Computed values

GaAl₆As₆Sb [R3m, No. 160] was studied in r2SCANh, where its theoretical widest DOS gap near the Fermi level E_F equals 1.124 eV and its theoretical HOMO-LUMO gap equals 1.124 eV.